Calculated properties

According to rev-vdW-DF2//r²SCAN+rVV10, the reaction Ru(acac)(CO)2* + H2 → RuH(CO)2* + Hacac on TiN(111), with a full layer of O in the places of the next N, and H on one O in three, carrying the product of O-H* + Ru(acac)2(CO)2 → O-Ru(acac)(CO)2* + Hacac (1.62 nm² of surface per supercell) (remark: not checked against measurements; the precursor's own reaction is doubtful) has a barrier height measured from the adsorbed state of 1.03 eV, a ΔETS (vs. separated reactants) of 0.99 eV, an E(adsorbed products) − E(separated reactants) of 0.54 eV, an E(separated products) − E(separated reactants) of 0.55 eV and a ΔE_des (gaseous product) of 0.01 eV.